Simulation summary

Formula; Symmetry; System; Theory; Remark; Result
Cd7S6Se; R3m, rhombohedral; -1% equibiaxial strain in (0001); PET-OMAD-S (machine-learned potential); -; volume 24.9 Å³ per atom
Ti2AlSn; P6_3/mmc, hexagonal; -; PBE; doubtful: it includes the strain energy of another functional's geometry; formation energy -0.16 eV per atom
KLaSn2O6; P4/mmm, tetragonal; -; PBEsol; -; volume 13.4 Å³ per atom
RbK2Ni2F7; I4/mmm; -; PBE+U; -; "lattice constant a 4.096 Å; lattice constant c 21.46 Å"
CuAl3; R-3m, rhombohedral; +1.5% equibiaxial strain in (11-20); EAM (force field); -; volume 14.6 Å³ per atom
SnPtS4; C2/m, monoclinic; +1.5% equibiaxial strain in (001); PBE+D3(BJ); -; mean electron effective mass 0.43 electron masses
NaSb; P6_3/mmc, hexagonal; starting prototype: NiAs; PBE; -; "density of states within about 0.2 eV of the Fermi level 0.529 states/eV per atom; energy relative to the P21/c structure 490.8 meV/atom"
Li2Fe2PAs; P4mm, tetragonal; collinear AFM, moments changing sign from one (001) plane to the next; PBE; -; "density of states within about 0.4 eV of the Fermi level 0.557 states/eV per atom; largest spin moment on one atom 0.000 μB; energy relative to the ferromagnetic start 2.37 meV per Fe atom"
Ga6PAs5; Cm; -; PBEsol; -; formation energy -0.33 eV per atom
Cu2NiO4; Imma, orthorhombic; -1.5% equibiaxial strain in (001); PBE; -; calculated band gap 0.00 eV
Pd2Pb; P6_3/mmc, hexagonal; -; PET-MAD-S 1.6 (machine-learned potential); without LO-TO splitting; highest zone-center phonon frequency 253 cm⁻¹
ZnMnTe2; Pmmm, orthorhombic; -; PBEsol; -; "density of states within about 0.4 eV of the Fermi level 0.308 states/eV per atom; largest spin moment on one atom 3.808 μB"